Calculated properties

Compound & Symmetry & Case & Functional & Remark & Formation energy [eV] \\
\hline
AlB2-type HfB2 & #191 & neutral V_B, 24-atom simulation cell, B-rich chemical potentials & PBEsol & doubtful: it includes the strain energy of another functional's geometry & 3.97 \\
In4AlGaAs6 & #8 & neutral V_As (site 3 of 4), 36-atom cell, μ_i = μ_i(pure element) & PBEsol & - & 2.34 \\
BaTaO3 & Pm-3m & neutral Ba vacancy, 35-atom cell, from the pure elements & PBEsol & - & 1.92 \\
Cu3NbSe3S & #160 & neutral V_S, 32-atom cell, μ_i = μ_i(pure element) & PET-OMat-S+D3(BJ) (machine-learned potential) & - & 3.89 \\